First-principles data

r2SCAN meta-GGA run on wurtz-stannite Cu₂CdSiSe₄ (110), CdSe-terminated, with CuSe beneath finished: half the trace of the surface stress tensor (tensile positive) = -0.3 N/m
HSE06 hybrid DFT run on monoclinic ZrO₂, chlorine dopant on an oxygen site paired with a silicon dopant on a zirconium site (Cl_O–Si_Zr) finished: complex binding energy for E_F = E_v + E_g/2 (positive means attraction) = 1.51 eV, complex binding energy for neutral defects (positive means attraction) = 1.38 eV
r2SCAN meta-GGA run on orthorhombic Cu₂HgSiSe₄ [Pmn2₁, No. 31] finished: ΔH_f = -0.35 eV per atom
r2SCAN+rVV10 run on triclinic C₁₁H₁₆Cu₃N₆OS₃ [P1̄, No. 2] finished: exfoliation energy normalised by in-plane area = 17.4 meV/Å², energy per atom required to isolate a layer from the bulk = 22 meV/atom, monolayer ionization energy = 3.29 eV, monolayer electron affinity = 2.96 eV
r2SCAN meta-GGA run on tetragonal LaCu₂O₄ (001) [I4₁/a, No. 88], terminated by half a layer of Cu, with 2 O beneath finished: Δz of surface Cu (positive away from the slab center) = -0.65 Å
r2SCAN meta-GGA run on garnet Y₃Al₅O₁₂, migration of the gold interstitial, +1 charge state finished: ΔE_m for 3D migration = 0.89 eV
r2SCAN meta-GGA run on 2H-MoS₂, fluorine dopant on a sulfur site paired with a phosphorus dopant on a sulfur site (F_S–P_S) (remark: F_S–P_S(-2) has its parts in two layers; at or just beyond a band edge in HSE06) finished: charge-state transition level (2−/−) referenced to the VBM = 1.17 eV
r2SCAN meta-GGA run on dittmarite-type KMgPO₄·H₂O (100), O-terminated, with H beneath finished: occupied surface-state energy relative to the VBM = 0.44 eV, lowest empty surface level below the bottom of the conduction band = 0.41 eV, half the trace of the surface stress tensor (tensile positive) = -0.5 N/m
DD-RSH-CAM run on monoclinic S₂I₂O₁₁ [P2₁/c, No. 14], oxygen vacancy (V_O), site 4e at 0.08 0.67 0.68 (remark: further charges may be stable) finished: charge-state transition level (0/2+) referenced to the VBM = 2.46 eV, charge-state transition level (0/2+) under the CBM = 3.64 eV
r2SCAN meta-GGA run on PtAs2 [Pa-3], (100) surface, ending in As over Pt finished: γ_surf = 1.25 J m⁻²
r2SCAN with HSE06 band edges run on trigonal CuScS₂ [P3m1, No. 156], vanadium dopant on a scandium site finished: charge-state transition level (−/0) referenced to the VBM = 0.87 eV, charge-state transition level (−/0) under the CBM = 1.02 eV
r2SCAN meta-GGA run on Ti2Pt2GaBi [I-42d], (101) surface, ending in half a plane of Pt over TiBi finished: γ_surf = 1.57 J m⁻²
r2SCAN meta-GGA run on hexagonal LaZn₅ (101̄1) [P6/mmm, No. 191], terminated by half a layer of Zn, with Zn and Zn beneath and, on the other side, terminated by half a layer of Zn, with LaZn₂ beneath finished: surface energy averaged over both terminations = 1.20 J m⁻², mean surface stress (f_xx + f_yy)/2 (tension positive) = 1.3 N/m
HSE06 hybrid DFT run on monoclinic Be₂Ge₂As₃P [C2, No. 5], antimony dopant on a germanium site (Sb_Ge) finished: charge-state transition level (0/+) referenced to the VBM = 1.29 eV, charge-state transition level (0/+) under the CBM = 0.04 eV
r2SCAN with HSE06 band edges run on rhombohedral Ca3SiO5 [R3m], Ca vacancy, site 9b at 0.17 0.83 0.78 (remark: The perfect crystal gains by a distortion that a defect or a carrier set off in another calculation, so it is probably unstable at 0 K, and these numbers are for the undistorted form) finished: 0–0 transition energy for electron capture starting from charge state -1 = 3.36 eV, E_rel (e⁻ capture at q = -1) = 1.32 eV, mean energy of the phonons coupled to electron capture by a center of charge -1 = 54 meV, lower bound on the HR factor for electron capture at charge -1 = 24.4, classical energy barrier to non-radiative electron capture by the defect in charge state -1 = 0.78 eV, vertical emission energy for radiative electron capture by the -1 state = 2.03 eV
r2SCAN+rVV10 run on monoclinic Zr₅Te₈ (001) [C2/m, No. 12], Te-terminated, with 2 Te beneath finished: WF = 5.15 eV